Simulation summary

| compound | symmetry | theory | bulk modulus [GPa] |
|---|---|---|---|
| MoNbS$_6$Ti | P3m1 | rVV10 | 52 |
| Cd$_2$Nb | P6/mmm | HSE06 | 113 |